| Crystal | Symmetry | Case | Method | Remark | Result |
|---|---|---|---|---|---|
| α-aluminium oxide | - | Sr replacing Al, charge -1, Sr relaxed off the site | DFT (PBEsol) | - | length of each of the 3 shortest Sr–O contacts, counting neighbors of Sr and of its unrelaxed position 2.13 angstrom; Sr–O bond-stretching force constant k (3 closest O among the neighbours of Sr and of its original site) 13.8 eV/Å²; length of the 4th to 6th shortest Sr···O contacts among O atoms neighboring Sr or its site before relaxation 2.45 angstrom; stretching constant k(Sr–O) for the 4th–6th nearest O among atoms neighboring Sr or its starting site 2.7 eV/Å² |
| amorphous InGaZnO4 of low density (4.75 g/cm³) | - | O atom (bonded to 3 In; 3.01 Å from the defect) at an O vacancy (charge 0; the missing O was bonded to 2 In and 1 Ga; nearest metals In at 1.5 Å, Ga at 1.9 Å, Zn at 3.0 Å, In at 3.1 Å and Ga at 3.4 Å) | DFT (r2SCAN) | such values missed their lab check; a learned potential made the glass; includes a lasting rearrangement of the glass | NQCC C_Q for ¹⁷O 4.42 MHz; asymmetry parameter η of the electric field gradient tensor 0.79 |
| isolated Au adatom on Cu(111) at an A step (square microfacet) | - | - | transition-state theory on RPBE with r2SCAN+rVV10's prefactor | the same calculation in r2SCAN+rVV10 missed its lab check on barriers | hop frequency per pathway for crossing the descending step at 25 °C 850000 s⁻¹; hop frequency per pathway for crossing the descending step at 100 °C 1.5e+07 s⁻¹; hop frequency per pathway for crossing the descending step at 250 °C 3.8e+08 s⁻¹; hop frequency per pathway for crossing the descending step at 400 °C 2.3e+09 s⁻¹ |
| the gas-phase dissociative ionization e⁻ + Se(iPr) → Se⁺ + iPr + 2 e⁻ | - | - | ωB97M-V//ωB97X-D3(BJ) | not checked against measurements | 0 K thermochemical threshold energy 12.24 eV |
| amorphous Al2O3/amorphous In3GaZn2O8 heterostructure | - | Al atom (bonded to 5 O at 1.79 to 1.98 Å; 0.8 Å into the amorphous Al2O3 from the interface) in a stack | PBEsol ΔSCF on HSE06 geometries | atoms' shifts narrowly missed their lab check; one small model of the interface; the frozen core made Al's shifts 12% off in test molecules | Al 2p chemical shift from the average binding energy in the bulk-like region of the amorphous Al2O3 0.24 eV; initial-state (IS) term of the Al 2p core-level shift (CLS) with the mean line inside the amorphous Al2O3 taken as zero 0.42 eV; final-state term of ΔEB(Al 2p) relative to the mean line inside the a-Al2O3 -0.18 eV |
| elementary step acac* + H2O* -> Hacac* + OH* on the Ru(10-15) surface | - | Hacac: acetylacetone (enol), acac: acetylacetonate | rev-vdW-DF2 | not checked against measurements | ΔrE for separately adsorbed species -0.22 eV |
| SiH2Cl2_ads → SiH2Cl_ads + Cl_ads on silicon-terminated TaSi2(10-12) | - | - | harmonic transition-state theory on optB88-vdW//rev-vdW-DF2 | the same calculation in rev-vdW-DF2 missed its lab check on barriers | lg(k_fwd/s⁻¹) at 200 °C 9.5; lg(k_fwd/s⁻¹) at 300 °C 10.0; lg(k_fwd/s⁻¹) at 400 °C 10.4; common logarithm of the rate constant of the back reaction in s⁻¹ per site, at 300 °C and unit coverages 5.4; log10 of the fraction of gas-phase collisions with the surface that lead to reaction at 300 °C -0.7 |
| Co (cobalt metal) | P63/mmc, hexagonal | brittle cleavage along a (0001) sheet of Y solutes occupying Co lattice sites, 4.78 Y per nm² or 1 per 4 primitive cells of the plane, neutral cell, cut between atomic planes 1.98 Å apart | DFT (PBEsol) | not checked against measurements | change in unrelaxed cleavage energy per Y atom with respect to the pristine crystal -1.01 eV; peak tensile stress in unrelaxed cleavage 28.9 GPa; relative change in maximum cleavage stress compared with the pristine crystal -20.4 % |
| an isolated pair of neutral Ge and W atoms | - | lowest electronic state found, head-on collision, by centre-of-mass energy | scalar-relativistic LDA | not checked against measurements; lacks spin-orbit coupling, which matters here | closest-approach distance at 1 eV 1.774 angstrom; closest-approach distance at 3 eV 1.710 angstrom; closest-approach distance at 10 eV 1.569 angstrom; closest-approach distance at 30 eV 1.374 angstrom; closest-approach distance at 100 eV 1.119 angstrom |
| AlSb (aluminium antimonide) | F-43m, cubic | 90° Shockley partial dislocation, Burgers vector 1/6⟨112⟩, line along ⟨110⟩, glide plane (111), core structure: glide set, with the single-period reconstruction, dipole array with cores 21 Å apart | DFT (r2SCAN) | not checked against measurements; the cell has little or no gap, so it may not be converged | θ_min at the Al core 96 degrees; maximum bond angle at the Al core 135 degrees |
| aqueous cleavage of the Hf-O bond of Hf(OH)3-OTi(OH)3 (a cluster model of doped or mixed HfO2) by H3PO4 | - | 3 further explicit waters, etchant at 1 mol/L, a path on which the metal first binds the new group | ωB97M-V/SMD//B3LYP-D4 | this method missed its lab check; the change with temperature is unreliable; the metal has fewer neighbors than in many solids, so may react far more easily than its film; the metal may hold too few waters; ωB97M-V's barriers on metals are below measured ones; forms with a further bridge, which can be much lower, were left out | free energy of activation ΔG_act (80 °C, max. rise from reactants or any prior minimum) 87.4 kJ/mol; log₁₀(k_TST/s⁻¹) per bond (80 °C, [etchant] = 1 M) -0.1; free energy of activation ΔG_act (160 °C, max. rise from reactants or any prior minimum) 89.7 kJ/mol; log₁₀(k_TST/s⁻¹) per bond (160 °C, [etchant] = 1 M) 2.1 |
| freestanding (11-20)-oriented α-Ga2O3 (corundum structure, R-3c) film 3 cation layers thick | - | indexed on a 5.0 × 5.0 × 13.4 Å cell, bare | r2SCAN+rVV10 | not checked against measurements; it may have no barrier to the lower form; only metastable | mean cation q_Bader (cation layer 1 from the surface, two-face average) 1.91 e; mean cation q_Bader (cation layer 2 from the surface, two-face average) 1.96 e |
| the reaction AlFI* → AlI* + F* on Al-terminated Al3Ta(110) | - | - | r2SCAN+rVV10//rev-vdW-DF2 | the same calculation in rev-vdW-DF2 missed its lab check | Ea from the adsorbed reactant 0.75 eV |
| B-Ta2O5 | C2/c | Hf on Ta's site, with the pure elements as reservoirs | rev-vdW-DF2 with HSE06 band edges | not checked against measurements | formation energy for EF in the middle of the band gap -0.44 eV; favored charge state for the Fermi level at the gap center -1 e |
| clean (100) surface of TiN | - | reaction Ta(NMe2)5 → C10H29N5Ta* + H* (by C-H scission, with the H going to the surface's N; Ta(NMe2)5 = pentakis(dimethylamido)tantalum), 1.16 nm² cell, gas at 10 Pa | transition-state theory on rev-vdW-DF2//r2SCAN+rVV10 | this method missed its lab check on sticking probabilities; crowded by its periodic images; with estimated vibrations | log10(k/s⁻¹) from the adsorbed state at 250 °C 5.9 |
| Al (aluminium) | Fm-3m, cubic | P solute substituting for Al at the 60° dislocation with Burgers vector 1/2⟨110⟩, Burgers vector 1/2⟨110⟩, line along ⟨110⟩, glide plane (111), one defect per 8.5 Å of line | RPBE on PBEsol geometries | the same calculation in r2SCAN missed its lab check | dislocation binding energy Eb (Eb > 0 means attraction) 0.34 eV |
| gas-phase dissociative electron attachment e⁻ + C6H5Br → Ph⁻ + Br | - | parent molecule: bromobenzene | ωB97M-V//ωB97X-D3(BJ) | not checked against measurements | 0 K thermochemical threshold energy 2.35 eV |
| free-standing (001) slab of polar orthorhombic (Pca21) ZrO2 with 6 cation layers | - | polar axis c, bare, faces named by its polarization as cut | one-shot HSE06 on r2SCAN+rVV10 orbitals and geometries | not checked against measurements | E(parent bulk) − E(monoclinic P21/c bulk) 62.4 meV per cation |
| gaseous CoF | - | name: cobalt monofluoride | ωB97M-V//ωB97X-D3(BJ) | a ground state's spin is unsure; spin-contaminated | quintet-state electronic energy with respect to the triplet state 0.32 eV |
| neutral Sb atom interacting with a neutral Xe atom in vacuum | - | lowest electronic state found, the interaction energy over the bare nuclei's repulsion | scalar-relativistic r2SCAN | not checked against measurements | Coulomb screening factor for atoms 3.75 Å apart 5.44e-06; Coulomb screening factor for atoms 4 Å apart 1.64e-06 |
| model native oxide of W: a-WO3, 4.1 OH nm⁻² | - | (cyclopentadienyl)trimethoxohafnium adsorbed, 1.46 nm² cell | HSE06-D3(BJ)//r2SCAN+rVV10 | not checked against measurements; a structure isn't fully relaxed; one patch of a glass that a learned potential made; the adsorbed molecule has a nearly broken bond | E_ads of the molecule (negative = bound) -1.66 eV |
| H-covered Si(001)-2×1 | - | reaction Sn (second layer) + Si (top layer) → Sn (top layer) + Si (second layer) (direct exchange between the top two layers; the two bonded atoms swap places directly, with no adatom or vacancy to help), 2.36 nm² cell | RPBE//r2SCAN+rVV10 | not checked against measurements | ΔE_rxn -0.01 eV |
| In3Co | P42/mnm, tetragonal | r2SCAN structure | r2SCAN+SOC | - | Fermi velocity averaged over the Fermi surface 4.21 ×10⁵ m/s |
| alpha-quartz silicon dioxide | - | Pb replacing Si, charge +1, spin 1/2, about C1 symmetry, nucleus: Pb with 4 O at 1.97 to 2.21 Å, part of the defect, 2.21 Å from the atom with the most spin | hybrid DFT (HSE06) | HSE06, which gave the structure, may spread the hole too far; the isotropic part lacks core polarization | isotropic ²⁰⁷Pb hyperfine coupling a -48.2 MHz; axial ²⁰⁷Pb hyperfine coupling b (A∥ = a + 2b) -14.5 MHz |